r2SCAN+U predicts that FeTaV2O8 (Imm2) has a heat of formation of -2.50 eV atom⁻¹.

r²SCAN gives ThMn2As2 (I4/mmm) a heat of formation of -0.78 eV atom⁻¹.

r2SCAN+rVV10 predicts that Cs5SeI3 (P4/mmm) has a heat of formation of -1.57 eV atom⁻¹.

r²SCAN predicts that Rb2CoH5 (Fmm2) has a heat of formation of -0.04 eV atom⁻¹.

r²SCAN predicts that ZrCo2Be2 (I4/mmm) has a heat of formation of -0.22 eV atom⁻¹.

r2SCAN+D3 gives CuTe2I (P21/c) a heat of formation of -0.13 eV atom⁻¹.

r2SCAN+U predicts that CaFe7O12 (Immm) has a heat of formation of -1.71 eV atom⁻¹.

r2SCAN+U gives FeRuO3 (Pc) a heat of formation of -1.30 eV atom⁻¹.

r2SCAN+U+rVV10 predicts that LiMnRuBr6 (P2/m) has a heat of formation of -0.97 eV atom⁻¹.

r²SCAN predicts that Sr2Co2O5 (Cc) has a heat of formation of -2.10 eV atom⁻¹.

r²SCAN gives InTaSe2 (P-6m2) a heat of formation of -0.72 eV atom⁻¹.

r²SCAN predicts that NiPt5Be (P4/mmm) has a heat of formation of -0.21 eV atom⁻¹.